Simulation summary

cubic V6IrGa (#200) by r²SCAN -> λ_e-ph 0.764, conduction-electron mean free path at room temperature 2.061 nm
monoclinic TaMo5 (#12) by r²SCAN -> λ_e-ph 0.295, conduction-electron mean free path at room temperature 16.17 nm